DFT results

PBEsol run on rhombohedral Zr2Te3 in R-3, #148, +0.5% [0001] uniaxial strain finished: density of states within about 0.2 eV of the Fermi level = 0.473 states/eV per atom, energy relative to the unstrained cell = 0.064 meV/atom, uniaxial stress, positive in tension = 0.305 GPa